Simulation summary

crystal, functional, remark, step-down rate per path via exchange with a step-edge atom at 25 °C [s⁻¹], step-down rate per path via exchange with a step-edge atom at 100 °C [s⁻¹], step-down rate per path via exchange with a step-edge atom at 250 °C [s⁻¹], step-down rate per path via exchange with a step-edge atom at 400 °C [s⁻¹]
isolated Ru atom adsorbed at the B-type ledge of Hf(0001) (triangular microfacet geometry), transition-state theory on RPBE with PBEsol's prefactor, "the same calculation in r2SCAN+rVV10 missed its lab check on barriers; the adatom is metastable, as it's lower once it enters or rearranges the surface; the program warned about an electronic state; the prefactor is assumed, and may be tenfold off", 1.4e+06, 2.7e+07, 7.7e+08, 5e+09
a single Ti adatom at a B step (with a triangular microfacet) of Cu(111), transition-state theory on r2SCAN+rVV10, "this method missed its lab check on barriers; the prefactor is assumed, and may be tenfold off", 4.8e+08, 2.5e+09, 1.7e+10, 4.7e+10